HSE12s gives Ti4CrGe3 in I4/mcm a density of states within about 0.4 eV of the Fermi level of 0.442 states/eV per atom. r2SCAN gives a neutral Sc vacancy defect in scandium monoselenide (ScSe) in P6_3/mmc, No. 194 (32 atoms per supercell) a density of states within about 0.4 eV of the Fermi level of 0.471 states/eV per atom. HSE06 predicts that Pt2S2SeTe in P2/m has a density of states within about 0.4 eV of the Fermi level of 0.088 states/eV per atom. r2SCAN+SOC predicts that Ge-site As (7-fold site) in Pt3Ge2 in Cmcm, No. 63 (1 of 12 replaced) has a density of states within about 0.4 eV of the Fermi level of 0.385 states/eV per atom.